Calculated properties

When a zirconium-for-yttrium substitution in M-TaYO4 is calculated with r2SCAN with HSE06 band edges, the ZPL energy for hole capture by the 0 charge state is 4.72 eV, the Franck–Condon shift for hole capture at charge 0 is 0.80 eV, the mean energy of the phonons coupled to hole capture by a centre of charge 0 is 72 meV, the lower-bound Huang-Rhys factor for capture of a hole by the defect with charge 0 is 11.2, the classical hole capture barrier (q = 0) is 4.77 eV and the emission peak energy for radiative hole capture in charge state 0 is 3.92 eV.